When a Scᵢ center in Si (charge +1, spin 1, about C3v symmetry, nucleus: Si with 4 Si at 2.35 to 2.48 Å and 1 Sc at 2.77 Å, 2.77 Å from the atom with the most spin, mean of 3 alike) is calculated with HSE (remark: the ground state is unsure; the isotropic part lacks core polarization), the principal ²⁹Si hyperfine value (smallest in size) is 0.71 MHz, the principal ²⁹Si hyperfine value (middle in size) is 5.24 MHz and the principal ²⁹Si hyperfine value (largest in size) is 6.21 MHz.